PBE+D3(BJ) predicts that hexagonal Li3Sb (space group P63/mmc) has an effective mass of electrons of 0.26 m0.
DFT (PBE) gives O3-NaCoO2 (space group R-3m) a volume per atom of 9.7 A^3/atom.
DFT (PBEsol) gives gallium borate (space group R3̄c, rhombohedral) (same cell size and shape as InBO₃) an avg. NN distance rNN of 1.562 angstrom and a mean distance between the gallium site and the 6 closest atoms of 2.157 angstrom.
DFT (PBEsol) gives platinum monogermanide (space group P6₃/mmc, hexagonal) a lowest zone-centre optic mode frequency (negative when imaginary) of 52.45 1/cm.